{"compound": "Sr2Cu2Sn", "space_group": "Immm", "method": "r2SCAN", "volume-normalized absorption cross section of a small nanosphere in water (400–700 nm) [μm²/μm³]": 23, "volume-normalized absorption cross section of a small nanosphere in water (700–1350 nm) [μm²/μm³]": 4.2}
{"compound": "Na4Ac3PuS8", "space_group": "R-3m", "method": "HSE06", "theoretical band gap E_g [eV]": 2.75}
{"compound": "BiGaSbO6", "space_group": "P-31c", "method": "r2SCAN", "elastic modulus c11 [GPa]": 290, "elastic modulus c12 [GPa]": 127, "elastic modulus c13 [GPa]": 108, "elastic modulus c33 [GPa]": 201, "elastic modulus c44 [GPa]": 94.3, "elastic modulus c15 [GPa]": 19.3}
{"compound": "MgRuSi", "space_group": "I4mm", "method": "r2SCAN", "interband absorption onset energy [eV]": 0.91, "solar absorptivity of the opaque material [%]": 52, "luminous transmittance T_lum for a 10 nm thin film [%]": 24, "width of the energy range where the principal components of Re ε differ in sign [eV]": 0.00, "absorptive part ε_2 of the interband dielectric function averaged from 800 to 2500 nm": 5.1}